Calculated properties

An O atom (bonded to 1 Ga and 2 Zn; to 2 Ga and 2 Zn without the defect; 1.70 Å from the defect) at an O vacancy holding one H (charge +1; as H on metal; the missing O was bonded to 1 Ga and 2 Zn; nearest metals Ga at 1.9 Å, Zn at 2.1 Å, Zn at 2.2 Å, Zn at 3.0 Å and Ga at 3.0 Å) in low-density a-InGaZnO4 (ρ = 5.24 g/cm³) was studied in LAK on r2SCAN geometries (remark: such values missed their lab check; a learned potential made the glass; includes a lasting rearrangement of the glass; the sign means little, as η is near 1), where its quadrupole coupling C_Q of ¹⁷O equals 4.10 MHz.